Calculated properties

We ran HSE06 on r2SCAN+rVV10 geometries on antipolar orthorhombic (Pbca) ZrO2 with Mg on 3.12% of the cation sites and compensating vacancies on 1.56% of the O sites (clamped to the polar phase's (111) plane at +3% biaxial strain, in its own lowest orientation, one quasi-random Zr31MgO63 cell) (remark: not checked against measurements; the polar phase is strongly distorted) and found that its ΔE relative to the polar Pca2_1 film is 19.7 meV per formula unit.
When an O atom (bonded to 1 In, 1 Ga and 2 Zn; 2.99 Å from the defect) at interstitial H (charge -1; as a hydroxyl; nearest metals Zn at 2.5 Å, Zn at 2.5 Å, Zn at 2.7 Å, Zn at 3.2 Å and Zn at 3.6 Å) in a-InGaZnO₄ at a low density of 5.53 g/cm³ is calculated with r2SCAN (remark: not checked against measurements; a learned potential made the glass; it may ionize in a larger cell; metals trap two of the electrons, and in HSE06 such forms are almost never as stable as charge +1; includes a lasting rearrangement of the glass; without the cell's charged background, about 0.2 eV higher per unit of positive charge; with the core hole its sign may differ), the initial-state O 1s core-level binding energy shift relative to the O average in the defect-free film is 0.40 eV and the initial-state contribution to the O 1s binding energy shift, referenced to the same atom with no defect present is 0.00 eV.
When H interstitial near the nitrided SiO₂/4H-SiC interface on the polar (0001) and (000-1) faces (3.5 Å into the amorphous SiO2 from interface 1, the Si face, (0001), of 4H-SiC against nitrided SiO2, bonded to 1 O at charge +1, bonded to 1 Si at charge -1) is calculated with HSE06 (remark: one site in one model; shallow levels aren't counted; its depth differs with its charge), the q(EF = E_VBM), 4H-SiC is 1 e and the q at EF = E_CBM (4H-SiC) is -1 e.
When the gas-phase dissociation Ge(SiMe3)Cl3 → GeCl3 + SiMe3 is calculated with B2GP-PLYP-D3(BJ)//ωB97X-D3(BJ) (remark: not checked against measurements), the bond strength (BDE, 0 K) is 3.47 eV.
We ran RPBE on off-center substitutional F at the Si site in cobalt disilicide (CoSi₂) (Fm-3m, No. 225) (remark: not checked against measurements) and found that its defect formation energy relative to the lowest-energy F site at the Co-rich limit where a native defect becomes spontaneous is 0.46 eV, its defect formation energy relative to the lowest-energy F site at the Si-rich limit where a native defect becomes spontaneous is 1.82 eV and its formation energy relative to the most stable F site, at the midpoint of the chemical potential range is 1.14 eV.
When a C atom (bonded to H and 2 C, and to Al of the surface; one of 2 alike) of intact adsorbed RuCp2 on bare AlN (10-10) substrate (coverage 1.08 per nm²) is calculated with r2SCAN+rVV10 (remark: partly dissociated, with a bond stretched by over 18%), the length of the C–H bond is 1.09 Å, the shortest C–C bond is 1.41 Å, the longest C–C bond is 1.44 Å, the bond length between adsorbate C and surface Al is 2.31 Å and the height h above the top non-H atom of the adsorbate-free slab is 2.3 Å.
When a Cl atom (bonded to Ti, and to Al of the surface; Cl-Ti 2.47 Å, Cl-surface Al 2.27 Å) of intact adsorbed TiCl4 on bare α-Al2O3(0001) (coverage 0.73 per nm²) is calculated with HSE06 ΔSCF on r2SCAN+rVV10 geometries (remark: its lab check passed, but had no case like this; partly dissociated, with a bond stretched by over 18%), the Cl 2p3/2 core ionization energy (relative to the vacuum level of the surface with no adsorbate, calibrated using one experimental peak) is 204.89 eV.
When the surface reaction CH₃N(C)CH₂CN(CH₃)CH₃(ads) + O(ads) → CH₃N(C)CH₂CN(CH₂)CH₃(ads) + OH(ads) on Ni(111) is calculated with rev-vdW-DF2 (remark: not checked against measurements), the ΔE_rxn (species adsorbed separately) is 0.14 eV.
We ran DD-PBE0 + transition-state theory with r2SCAN prefactors on interstitial H in a non-crystalline In-Ga-Zn mixed oxide (In:Ga:Zn = 3:1:1 by moles of metal) (mean over sites) (remark: a learned potential made the glass; not checked against measurements; only 6 of 32 sites gave a value; a larger cell would probably lower r2SCAN's barrier at most sites) and found that its log10 k_hop(100 °C) in s⁻¹, minimum-Ea transfer of H from a metal cation to a lattice oxygen giving OH, charge state -1 is 3.7, its log10 k_hop(250 °C) in s⁻¹, minimum-Ea transfer of H from a metal cation to a lattice oxygen giving OH, charge state -1 is 6.4 and its log10 k_hop(400 °C) in s⁻¹, minimum-Ea transfer of H from a metal cation to a lattice oxygen giving OH, charge state -1 is 8.0.
We ran rev-vdW-DF2 on the dissociation of adsorbed Ti(NH)F into adsorbed Ti(NH) and F on the N/Ti-terminated TiN(100) surface (remark: this method puts whole depositions too far uphill) and found that its ΔE_rxn (species adsorbed separately) is 1.42 eV.
We ran r2SCAN+rVV10//rev-vdW-DF2 on the reaction Ru(EtCp)(dmpd)* → Ru(CH3C(CH)CHC(CH2)CH3)(EtCp)* + H* on Ru(0001) precovered with 3.8 NH per nm² (1.59 nm² cell, dmpd: 2,4-dimethylpentadienyl) (remark: the same calculation in rev-vdW-DF2 missed its lab check on clean surfaces' barriers; any barrier to entering the layer is left out) and found that its ETS − E(gas-phase reactant) is -0.65 eV.
When the [0-11]-oriented step edge, as found on vicinal surfaces inclined toward (100), on the (211) face of molybdenum (Mo) (Im-3m, No. 229) (unreconstructed, one layer high, from the vicinal (12 5 5) surface with terraces 15.3 Å wide) is calculated with PBEsol (remark: such dipoles came out smaller than the few measured ones), the step-edge dipole p_step per unit cell along the step (positive if the work function drops) is 0.142 D.
When the gas-phase reaction BH2(NEt2) → BH3 + EtN=CHMe is calculated with CCSD(T)//PBE0-D3(BJ) (remark: not checked against measurements), the molar enthalpy of reaction, Δ_rH_m, at 298 K is 233.3 kJ/mol.
When C15 TaV₂ (r2SCAN structure) is calculated with r2SCAN + Boltzmann transport with a constant mean free path (remark: this method missed its lab check), the nH(295 K) from the magnitude of the mean Hall coefficient is 2.22 ×10²² cm⁻³ and the μH/λ at 295 K (mean free path λ in nm) is 2.97 cm²/Vs.
We ran r2SCAN+rVV10 on HCl-dosed m-ZrO₂(-111), initially clean, at an uptake of 6.8 HCl nm⁻² (1.33 nm² cell) (remark: a rebuilt layer, which a real surface needn't reach) and found that its initial mean Bader charge of surface O later bonded to 1 added H is -1.36 e, its mean Bader charge of surface O bonded to 1 added H, after modification is -1.34 e, its ⟨d(O–Zr)⟩ of the intact back bonds before modification for surface O bonded to 1 of the added H atoms is 2.212 Å and its final mean length of surviving O–Zr back bonds at surface O coordinated by 1 added H is 2.251 Å.
When the reaction Cl* + H* → HCl(g) (recombinative desorption) at the two atoms of one dimer (Si-Cl and Si-H) on Si(001)-2×1 surface with a single subsurface C atom beneath the reactive site, otherwise clean (2.36 nm² cell) is calculated with r2SCAN+rVV10 (remark: this method missed its lab check on barriers; no saddle was found), the reaction barrier is 3.12 eV.
When a Zn atom (bonded to 4 O at 1.93 to 2.34 Å) in a-In-Zn-O (cation ratio In:Zn = 1:3) (defect-free, quenched sample 2) is calculated with r2SCAN with semicore states (remark: such values missed their lab check; a learned potential made the glass), the ⁶⁷Zn NMR quadrupolar coupling parameter C_Q is 46.8 MHz.
We ran HSE06 on O vacancy with added N near the amorphous HfO₂/amorphous In₃GaZn₂O₈ interface (0.1 Å into the amorphous HfO2 from interface 1) (remark: one site in one model; a metastable level; this method missed its lab check) and found that its (+2/+1) charge transition level above the VBM of amorphous In₃GaZn₂O₈ is 1.12 eV, its (+1/0) charge transition level above the VBM of amorphous In₃GaZn₂O₈ is 2.04 eV and its (0/-1) charge transition level above the VBM of amorphous In₃GaZn₂O₈ is 1.54 eV.
When the gas-phase reaction MoO2Br2 + Si(OOH)(OSiH3)3 → MoO2(OOSi(OSiH3)3)Br + HBr (second reactant: a molecular model of a hydroperoxide; surface modeled: silica) is calculated with ωB97X-D3(BJ) (remark: the new group bends back onto the metal, which a surface may not allow), the new Mo–O bond length in the first product is 1.96 Å, the Mayer bond order (MBO) of the newly formed Mo–O bond in the first product is 0.71 and the Hirshfeld charge of Mo in the first product is 0.88 e.
We ran r2SCAN molecular dynamics on one impact of a neutral 56 eV Ar atom on (0001) face of graphite (incident along the normal, aimed at a point 0.1 Å from the highest C atom, on a line that passes 0.10 Å from C at the top and 1.36 Å from C at the top, slab at 0 K, depths below the host's highest atom, negative above it) (remark: the total energy wasn't well conserved; one trajectory, not a mean) and found that its Ek(slab) after 0.8 fs is 0.00 eV, its Ek(slab) after 4.7 fs is 0.00 eV, its Ek(slab) after 8.7 fs is 0.03 eV, its Ek(slab) after 12.9 fs is 0.74 eV, its Ek(slab) after 16.7 fs is 7.71 eV and its Ek(slab) after 18.7 fs is 17.92 eV.
We ran HSE06 on r2SCAN geometries on an O atom (bonded to 1 Ga and 3 Zn at 1.88 to 2.05 Å) in a-Ga-Zn-O (cation ratio Ga:Zn = 1:2) (defect-free, quenched sample 2) (remark: such values missed their lab check; a learned potential made the glass; the sign means little, as η is near 1) and found that its ¹⁷O C_Q is -2.33 MHz.
When atomic H adsorbed on Rh(111) precovered with 6.0 CH3C per nm² (1.01 nm² cell) is calculated with rev-vdW-DF2, the sum of net atomic Bader charges over the adsorbate is -0.17 e, the adsorption-induced work function change is 0.00 eV and the ω_max of the adsorbate (harmonic) is 1108 cm^-1.
We ran PBEsol on r2SCAN+rVV10 geometries on a free-standing (100) slab of polar orthorhombic (Pca21) HfO₂ with 3 cation layers (polar axis c, bare) (remark: not checked against measurements; it may have no barrier to the lower form; only metastable) and found that its specific surface energy (mean of both faces) is 2.3 J m⁻², its relative energy ΔE referenced to monoclinic P21/c bulk is 1284.4 meV per cation and its abs. face-to-face vacuum-level offset is 0.00 eV.
We ran LDA on anatase TiO2 with 1 Zn for Ti and 1 O vacancy in 12 formula units (lowest arrangement found, stress-free, space group Cm, the ideal anatase cell's axes a ≤ b) (remark: the same calculation in PBEsol on the r2SCAN+rVV10 structure missed its lab check) and found that its optical relative permittivity parallel to a is 6.41, its ion-clamped dielectric constant along b is 5.91 and its c-axis electronic dielectric constant is 5.92.